Simulation summary

At the PBE+U level, orthorhombic GdAlO3 shows a net magnetic moment μ of 1.40 μ_B/atom.
At the PBE+U level, the calcium manganese nickel oxide Ca3MnNiO6 (space group R-3c) shows a net magnetic moment μ of 0.09 μ_B/atom.
According to HSE06, the barium strontium cobalt oxide BaSr2Co3O6 (space group C2) has a net magnetic moment μ of 0.75 μ_B/atom.
According to PBE, the calcium mercury iron oxide CaHgFe4O8 (space group R3m) has a net magnetic moment μ of 0.57 μ_B/atom.